MgGaAlSe$_{2}$STe (space group P1) by PET-OMAD-S+D3(BJ) (machine-learned potential) → polycrystalline shear wave velocity 2.142 km/s, elastic-constant Debye temperature T$_{D}$ 244.9 K
Nb$_{2}$CrMo$_{3}$ (space group R$\bar{3}$m) by SevenNet-0 (machine-learned potential) → polycrystalline shear wave velocity 1.800 km/s, elastic-constant Debye temperature T$_{D}$ 239.7 K
Mg$_{4}$SO$_{3}$ (space group Amm2) by MACE-MPA-0 (machine-learned potential) → polycrystalline shear wave velocity 3.177 km/s, elastic-constant Debye temperature T$_{D}$ 430.3 K
LaTaN2O (space group Ima2) by r2SCAN → polycrystalline shear wave velocity 3.258 km/s, elastic-constant Debye temperature T$_{D}$ 457.1 K